First-principles data

CdSb<sub>2</sub> (Pna2<sub>1</sub>, orthorhombic) | PET-MAD-S 1.6 (machine-learned potential) | lowest optical phonon at the zone centre (negative if imaginary): 28.62 cm⁻¹
brookite TiO2 (Pbca) | r²SCAN | lowest optical phonon at the zone centre (negative if imaginary): 123.3 cm⁻¹